Calculated properties

Compound  Case  Functional  Remark  Result
amorphous InGaZnO4 (cooled at 3 K/ps)  Ga atom (bonded to 5 O at 1.85 to 2.13 Å), defect-free, quenched sample 5  LAK on r2SCAN geometries  such values missed their lab check; a learned potential made the glass  C_Q(⁷¹Ga) 25.9 MHz
amorphous InGaZnO_x (In/Ga/Zn molar ratio 2/3/1)  Ga atom (bonded to 4 O; 3.70 Å from the defect) at interstitial H (charge +1; as a hydroxyl; nearest metals Ga at 2.6 Å, Zn at 2.6 Å, Ga at 2.6 Å, Ga at 2.9 Å and Ga at 3.3 Å)  DFT (r2SCAN)  such values missed their lab check; a learned potential made the glass  C_Q(⁷¹Ga) -8.8 MHz; EFG asymmetry parameter η 0.62
amorphous InGaZnO_x (In/Ga/Zn molar ratio 1/3/2)  Ga atom (with a share of the trapped electrons; neighbours O at 1.89, 1.90 and 1.99 Å; nearest metal Ga at 2.45 Å; 3.46 Å from the defect) at interstitial H (charge -1; as a hydroxyl; nearest metals Ga at 2.4 Å, Zn at 2.7 Å, Ga at 2.9 Å, In at 3.1 Å and In at 3.2 Å)  HSE06 on r2SCAN geometries  such values missed their lab check; a learned potential made the glass; metals trap two of the electrons, and in HSE06 such forms are almost never as stable as charge +1; includes a lasting rearrangement of the glass  C_Q(⁷¹Ga) 32.9 MHz; EFG asymmetry parameter η 0.83
amorphous InGaZnO_x (In/Ga/Zn molar ratio 1/4/1)  Ga atom (neighbours O at 1.88, 1.92, 1.93 and 2.32 Å; H at 1.53 Å; nearest metal Ga at 3.08 Å; 1.53 Å from the defect) at an O vacancy holding one H (charge -1; as H on metal; the missing O was bonded to 1 In and 2 Ga; nearest metals Ga at 1.7 Å, In at 1.8 Å, Ga at 2.3 Å, Ga at 3.2 Å and Ga at 3.3 Å)  DFT (r2SCAN)  such values missed their lab check; a learned potential made the glass; metals trap two of the electrons, and in HSE06 such forms are almost never as stable as charge +1  C_Q(⁷¹Ga) -25.4 MHz; EFG asymmetry parameter η 0.74
amorphous oxide of Ga and Zn in the atomic ratio 5:1  Ga atom (bonded to 5 O; 3.53 Å from the defect) at an O vacancy holding one H (charge -1; as H on metal; the missing O was bonded to 3 Ga; nearest metals Ga at 1.3 Å, Ga at 2.0 Å, Ga at 2.4 Å, Ga at 3.0 Å and Ga at 3.5 Å)  HSE06 on r2SCAN geometries  such values missed their lab check; a learned potential made the glass; metals trap two of the electrons, and in HSE06 such forms are almost never as stable as charge +1  C_Q(⁷¹Ga) 12.1 MHz
amorphous In-Ga oxide (In:Ga = 1:1)  Ga atom (bonded to 5 O at 1.82 to 2.17 Å), defect-free, quenched sample 2  DFT (r2SCAN)  such values missed their lab check; a learned potential made the glass  C_Q(⁷¹Ga) -13.1 MHz; EFG asymmetry parameter η 0.75
amorphous In-Ga oxide (In:Ga = 1:2)  Ga atom (neighbours O at 1.85, 1.89, 2.04 and 2.08 Å; H at 1.63 Å; nearest metal Ga at 3.00 Å; 1.63 Å from the defect) at an O vacancy holding one H (charge -1; as H on metal; the missing O was bonded to 2 In and 2 Ga; nearest metals Ga at 1.9 Å, Ga at 2.4 Å, In at 2.5 Å, In at 2.6 Å and In at 2.7 Å)  HSE06 on r2SCAN geometries  such values missed their lab check; a learned potential made the glass; metals trap two of the electrons, and in HSE06 such forms are almost never as stable as charge +1  C_Q(⁷¹Ga) -21.0 MHz; EFG asymmetry parameter η 0.45
am-Ga2O3  Ga atom (bonded to 4 O at 1.81 to 1.90 Å) (the higher in coupling of 2 such), no defects, quench #1  r2SCAN with semicore states  such values missed their lab check; a learned potential made the glass  C_Q(⁷¹Ga) 24.2 MHz